First-principles data

CsKOs2F12 [R-3m]
functional: DFT (PBEsol)
onset of strong absorption (10 per μm): 4.378 eV
reflectance at 589 nm: 6.156 %
refractive index at 589 nm: 1.660
extinction coefficient at 589 nm: 0.000
extinction coefficient at 193 nm: 0.005